| Crystal | Case | Functional | Remark | Result |
|---|---|---|---|---|
| surface-fluorinated α-Al2O3(0001), 15.3 F nm⁻² | ligand transfer F* + SiFCl3 → Cl* + SiF2Cl2, which hands Cl to a top Al atom (originally bonded to 3 O and 3 F), cell area 1.37 nm² | rev-vdW-DF2//r²SCAN+rVV10 | not checked against measurements; a surface atom is also pulled from its site | energy of reaction from the isolated reactants to the adsorbed products, without desorption 1.76 eV |
| SiH2Cl2* → SiH2Cl* + Cl* on I-precovered, Si-terminated TaSi2(10-12) (6.5 I/nm²) | A = 1.53 nm² | RPBE//rev-vdW-DF2 | not checked against measurements; the surface itself rearranges; an adsorbed state may be short-lived; it may split as it lands; the search may have missed a lower arrangement of the layer | reaction energy with each species adsorbed separately 2.65 eV |
| clean, dimer-reconstructed Si0.5Ge0.5(100) with buckled dimers in a p(2×2) cell | etch step (*Ge)2(*SiCl)GeCl → the surface without it + GeCl2(g) (GeCl2 leaving, with its neighbour's Cl; once the site has reacted with 1 Cl2), in-plane cell area of 1.22 nm² | rev-vdW-DF2//r²SCAN+rVV10 | not checked against measurements; one random arrangement of the alloy; other bonds change too | reaction energy (to the separated products, at the best site found) 3.83 eV |
| dissociation of adsorbed HCOOH into adsorbed COOH and H on CH2CHCH2-precovered Ru(0001) (2.9 CH2CHCH2 per nm²) | A = 1.02 nm² | optB88-vdW//rev-vdW-DF2 | not checked against measurements | reaction energy with each species adsorbed separately -0.51 eV |
| NH2NH* dissociation into NH2* and NH* on Ir(100) | - | RPBE//rev-vdW-DF2 | not checked against measurements | reaction energy with each species adsorbed separately -1.50 eV |
| a-SiO2 slab carrying 1.4 free OH per nm² of surface | etch step (*O)3Si(OH) + HF(g) + NH3(g) → (*O)3SiF + H2O(g) + NH3(g) (HF replacing OH, with NH3 as the proton's relay), Si site with initial Si-O bond lengths of 1.62, 1.64, 1.64 and 1.66 Å, cleavage of the 1.62 Å bond, 1.45 nm² surface cell | HSE06-D3(BJ)//r²SCAN+rVV10 with a ωB97M-V cluster correction | not checked against measurements; one patch of a glass that a learned potential made; one site of one small amorphous model; other bonds change too; the surface is metastable, as it has a lower form | ΔE (separated reactants → separated products) -0.40 eV |
| WCl* dissociation into W* and Cl* on I-precovered, Si-terminated tetragonal WSi2(112) (4.8 I/nm²) | A = 1.24 nm² | r²SCAN+rVV10//rev-vdW-DF2 | this method puts whole depositions too far uphill; the surface itself rearranges; the layer rearranges into a higher form than its reference, and a lower one may exist | reaction energy with each species adsorbed separately -0.03 eV |
| reaction Al(acac)(CH3)* → Al(acac)* + CH3* on Al-terminated NiAl(100) | acac: acetylacetonate | optB88-vdW//rev-vdW-DF2 | this method puts whole depositions too far uphill | reaction energy with each species adsorbed separately 0.60 eV |
| cyclo[CH2CH2CH2CH2CH2CH]* → cyclo[CH2CH2CH2CH2CHCH]* + H* on Si/Ti-terminated Ti5Si3(0001) | - | rev-vdW-DF2 | not checked against measurements; the program warned about an electronic state | reaction energy with each species adsorbed separately -0.72 eV |
| reaction Ni(tmeda)Cl2* + AlI2* → Ni(tmeda)Cl* + AlClI2* on Al-terminated Ni2Al3(10-11) | tmeda: tetramethylethylenediamine | rev-vdW-DF2 | this method puts whole depositions too far uphill | reaction energy with each species adsorbed separately -0.69 eV |
| Al(CH3CH(CH2)CH3)Br2* ⟶ AlBr2* + CH3CH(CH2)CH3* over the Al termination of D023-type ZrAl3(110) | - | RPBE//rev-vdW-DF2 | this method puts whole depositions too far uphill | reaction energy with each species adsorbed separately 0.05 eV |
| surface reaction AlH(CH3)2* → AlH(CH3)* + CH3* on θ-phase CuAl2(101) (Al/Cu termination) | - | RPBE//rev-vdW-DF2 | this method puts whole depositions too far uphill | reaction energy with each species adsorbed separately -0.04 eV |
| the reaction SiI2N(CH3)2* → N(CH3)2* + SiI2* on Si/Ti-terminated C54-TiSi2(131) (axes a < b < c) | - | RPBE//rev-vdW-DF2 | not checked against measurements; an adsorbate has partly split | reaction energy with each species adsorbed separately -0.12 eV |
| Co/Si-terminated CoSi2(110): SiCl2OC(CH3)(CHC(CH3)(O))* -> acac* + SiCl2* | acac: acetylacetonate | rev-vdW-DF2 | not checked against measurements | reaction energy with each species adsorbed separately 0.27 eV |
| a-Si2N2O (1.7 NH2 nm⁻², 3.4 OH nm⁻², 3.4 NH nm⁻²) | etch step (*N)(*O)2Si(NH2) + HF(g) + HF(g) → (*N)(*O)SiF(NH2) + *OH + HF(g) (HF breaking the Si-O back bond, with a second HF as the proton's relay), central Si with r(Si–O) = 1.63, 1.64 Å and r(Si–N) = 1.71, 1.72 Å before reaction, scissile bond 1.63 Å, A_cell = 1.18 nm² | HSE06-D3(BJ)//r²SCAN+rVV10 | not checked against measurements; its edge-sharing tetrahedra may be unusually reactive; one patch of a glass that a learned potential made; one site of one small amorphous model; the surface is metastable, as it has a lower form | ΔE (separated reactants → separated products) -0.29 eV; ΔE_rxn from isolated reactants to adsorbed products (before desorption) -0.94 eV |
| SiIN(CH3)2(a) → N(CH3)2(a) + SiI(a) at the Si-terminated Mo5Si3(110) surface | - | r²SCAN+rVV10//rev-vdW-DF2 | not checked against measurements | reaction energy with each species adsorbed separately -0.41 eV |
| Al(CH3)3* + CuCl* → Al(CH3)3Cl* + Cu* on Al/Cu-terminated η2-CuAl(001) (b < c < a setting) | - | optB88-vdW//rev-vdW-DF2 | this method puts whole depositions too far uphill | reaction energy with each species adsorbed separately 0.35 eV |
| bare MgO(100) | ligand transfer O* + PF5 → O-PF4* + F*, which hands F to a top Mg atom (originally bonded to 5 O), 1.41 nm² cell | ωB97M-V//r²SCAN+rVV10 | not checked against measurements; a halogen has also taken the site of a surface O | reaction energy from the separated reactants to the product, at the best site found -2.53 eV |
| H-terminated Ge(001)-(2×1) except at the reaction site | reaction I* + H* → HI(g) (recombinative desorption) at the two atoms of one dimer (Ge-I and Ge-H), surface supercell of 2.56 nm² | RPBE//r²SCAN+rVV10 | not checked against measurements | reaction energy to the separated products 1.67 eV |
| splitting of surface-bound CH2N into surface-bound CH2 and one nitrogen adatom on the nickel/silicon-terminated (010) face of NiSi (b the shortest axis, c the longest) | - | optB88-vdW//rev-vdW-DF2 | not checked against measurements | reaction energy with each species adsorbed separately -0.92 eV |
| cyclo[CH2CH2CH2CH2CH2CH2CHCH]* → cyclo[CH2CH2CH2CHCH2CH2CHCH]* + H* on Rh(100) | - | optB88-vdW//rev-vdW-DF2 | not checked against measurements | reaction energy with each species adsorbed separately 0.18 eV |
| diamond(110) covered with H | reaction Cl(g) + H* → HCl(g) (abstraction by a radical) at a surface C atom, surface supercell of 1.07 nm² | r²SCAN+rVV10 | not checked against measurements | ΔE_rxn from the separated reactants to the separated products -0.42 eV |
| amorphous phase of TiO2 | reaction Ti-O + H2S → Ti-SH + H-O of one molecule with one Ti-O bond, attack at the Ti of one TiO6 unit, 1.96 Å bond taken as typical, leaving O shared by 3 Ti at 99° and 102° to this bond | r²SCAN+rVV10 | this method missed its lab check on reaction energies; a learned potential made the glass; other bonds change too; the search is unsure in glasses with a metal; the attacked bond doesn't fully break | overall reaction energy from the free gas molecule and guest-free glass to the product (negative if downhill) 2.38 eV |
| otherwise uncovered (110) surface of AlSb | reaction C2H5* → H* + C2H4(g) (β-hydride elimination; the group's β H atom goes to a surface Sb atom that is bonded to its site) at two bonded surface atoms (Al-C2H5 and bare Sb), surface supercell of 1.61 nm² | RPBE//r²SCAN+rVV10 | not checked against measurements | reaction energy to the separated products 1.59 eV; reaction energy to the adsorbed products, before desorption 1.42 eV; energy required to desorb the gaseous product 0.17 eV |
| amorphous SiBCN with 8% H (modelled as Si28B24N54C8H10) | reaction Si-N + CH3OH → Si-OCH3 + H-N of one molecule with one Si-N bond, lowest found in a search over such bonds | r²SCAN+rVV10 | this method missed its lab check on reaction energies; the glass is a bond-switching model; this glass's gap and easiest reactions may be those of defects | overall reaction energy from the free gas molecule and guest-free glass to the product (negative if downhill) -2.26 eV |
| elementary step HfF2* → HfF* + F* on the Si-terminated (210) surface of HfSi (cell with b < c < a) | - | r²SCAN+rVV10//rev-vdW-DF2 | this method puts whole depositions too far uphill | reaction energy with each species adsorbed separately 1.14 eV |
| amorphous InGaZnO4 surface with 6.9 OH groups per square nanometer | reaction O-H* + SnCl4 → O-SnCl3* + HCl (first ligand exchange), simulation cell of area 1.16 nm² | rev-vdW-DF2//r²SCAN+rVV10 | not checked against measurements; one patch of a glass that a learned potential made; other bonds change too | ΔE_rxn (separated reactants → separated products) -0.50 eV |
| CH3C(O)CHC(CH2)O* → CH2C(O)CHC(CH2)O* + H* on Al/Ru-terminated RuAl(110) | - | optB88-vdW//rev-vdW-DF2 | not checked against measurements | reaction energy with each species adsorbed separately -0.07 eV |
| ZnF2(a) → ZnF(a) + F(a) on the Pt(111) facet | - | optB88-vdW//rev-vdW-DF2 | this method puts whole depositions too far uphill | reaction energy with each species adsorbed separately 0.20 eV |
| unpassivated Al(111) surface | reaction Et* + H* → C2H6 (ligand's removal by adsorbed hydrogen; following C2H6 → Et* + H*), surface supercell of 1.10 nm² | r²SCAN+rVV10 | not checked against measurements | reaction energy to the separated products -0.70 eV; reaction energy to the adsorbed products, before desorption -0.88 eV; energy required to desorb the gaseous product 0.18 eV |
| amorphous phase of MgSiO3 | reaction Si-O + H2 → Si-H + H-O of one molecule with one Si-O bond, minimum over the sampled bonds of this type | rev-vdW-DF2 on r²SCAN+rVV10 geometries | the same calculation in r2SCAN+rVV10 missed its lab check on reaction energies; a learned potential made the glass; the search is unsure in glasses with a metal | overall reaction energy from the free gas molecule and guest-free glass to the product (negative if downhill) 0.21 eV |
| reaction Co(CH3CH(CH2)NC(CH3)NCH(CH3)CH3)* → Co* + CH3CH(CH2)NC(CH3)NCH(CH3)CH3* on Co/Si-terminated CoSi(100) precovered with 15.4 Si per nm² | A = 1.56 nm² | RPBE//rev-vdW-DF2 | this method puts whole depositions too far uphill; the surface itself rearranges; the layer rearranges into a higher form than its reference, and a lower one may exist; the layer rearranges into a lower form than its reference; an adsorbed state may be short-lived; the layer is metastable | reaction energy with each species adsorbed separately -0.63 eV |